Simulation summary

Calculations on ZnZrO<sub>3</sub> (R3c) with r²SCAN yield an average volume per atom of 12 Å^3/atom.
With r²SCAN+U, we obtain for YCr<sub>2</sub>Mo<sub>5</sub>O<sub>12</sub> (R3) (remark: the magnetic order is undecided) a magnetic moment of 0.0 Bohr magnetons per atom.
Calculations on GeNbO<sub>4</sub> (P2<sub>1</sub>/c) with r²SCAN yield an average volume per atom of 13 Å^3/atom.
With HSE06, we obtain for MnRh2O5H (P-6m2) a theoretical E<sub>g</sub> of 2.3 eV.
Calculations on Cu<sub>2</sub>CdGeTeSe<sub>3</sub> (Cm) with r²SCAN+rVV10 yield a magnetic moment of 0.0 Bohr magnetons per atom.
With G0W0 with the Bethe-Salpeter equation (from r²SCAN), we obtain for CaThNb<sub>2</sub>O<sub>8</sub> (C2) a lowest direct excitonic transition energy from G₀W₀ and the Bethe–Salpeter equation of 5.01 eV and a theoretical excitonic binding energy entering the optical bandgap of 0.91 eV.
With r²SCAN, we obtain for NiFe2CrO6 (R3) a max. atomic moment of 3.74 μ_B, a μ<sub>0M</sub> of 0.00 T, an abs((N_↑ − N_↓)/(N_↑ + N_↓)) at E<sub>F</sub> of 100 % and a magnetic energy difference ΔE = E<sub>other</sub> − E<sub>FM</sub> (lowest-energy other order) of -174 meV per magnetic atom.
With PBEsol, we obtain for LaTh2Mn3C6 (Amm2) an average volume per atom of 13 Å^3/atom.
Calculations on SrPb<sub>2</sub> (P-3m1) with r²SCAN+rVV10 yield an average volume per atom of 34 Å^3/atom.
Calculations on Cu<sub>3</sub>FeGa<sub>2</sub>Rh<sub>2</sub>O<sub>9</sub> (P-6m2) with r²SCAN+U yield a ΔE<sub>f</sub> of -1.3 eV atom⁻¹.
Experimentally, FeO(OH) (goethite, Pnma) has an ordered moment of 3.8 μB (for Fe) and a saturation magnetisation of 0.0025 T (weak moment from uncompensated spins at vacancies). Calculations on epsilon-FeO(OH) (Pmn2<sub>1</sub>) with r²SCAN+U yield a max. atomic moment of 3.92 μ_B, a μ<sub>0M</sub> of 0.00 T and a magnetic energy difference ΔE = E<sub>other</sub> − E<sub>FM</sub> (lowest-energy other order) of -192 meV per magnetic atom.
With r²SCAN, we obtain for TiPtCu2 (Cm) a magnetic moment of 0.0 Bohr magnetons per atom.